Calculated properties

TaVP2O10 (space group #99), under 4 GPa; HSE06; calculated Eg^dir 3.193 eV; median of the optical transition energies 9.354 eV